DFT results

| Crystal | Symmetry | Case | Theory | Remark | Result |
|---|---|---|---|---|---|
| ordered GaSe0.5S0.5 | - | sheet, both in-plane lattice constants changed by +0.5% | HSE06@PBE | doubtful | EA 3.47 eV |
| CdMgS4Zn2 | P3m1, trigonal | - | WC | - | electron band mass 0.17 m_0 |
| PtCuAsS2 | Cmc21 | -2.4% uniaxial strain along [010] | PBEsol | doubtful | DOS within ~0.2 eV of EF 0.101 states/eV per atom |
| Na2IrO3 | C2/m | - | SevenNet-0 (machine-learned potential) | - | cell volume per atom 11.8 Å^3/atom |
| As2Ga2P2PbSn | Cm, monoclinic | - | PET-MAD-S 1.6 (machine-learned potential) | - | cell volume per atom 21.9 Å^3/atom |
| Hf2O8TiZr | I-42m, tetragonal | +2% strain applied along the [110] axis | revTPSS | - | cell volume per atom 10.9 Å^3/atom |
| rock-salt LaN | Fm-3m | +2.4% uniaxial strain along [001], other dimensions held | PBEsol | - | mean nearest-neighbor separation 2.624 angstrom; shortest N–neighbor distance in the first coordination shell 2.624 angstrom; maximum first-shell bond length around nitrogen 2.687 angstrom |
| LaLuO3 | P3m1, trigonal | - | rSCAN | doubtful | electron band mass 1.23 m_0 |